HSE06+D3(BJ) run on Mo vacancy near the interface of h-BN on monolayer MoS2, interface 2, 3.1 Å into the single-layer MoS2, bonded to 6 S (remark: one site in one model; one charge is only metastable; the carrier is trapped on other atoms nearby; not converged with the cell's size; a broken-symmetry spin state; this method missed its lab check) finished: vertical level above valence band of monolayer MoS2 (charge +2 to +1) = -0.24 eV, relaxation energy after the vertical transition (charge +2 to +1) = 0.08 eV, vertical level above valence band of monolayer MoS2 (charge +1 to +2) = -0.45 eV, relaxation energy after the vertical transition (charge +1 to +2) = 0.13 eV, mass-weighted displacement ΔQ between the charge states (+2/+1) = 9.3 amu^½ Å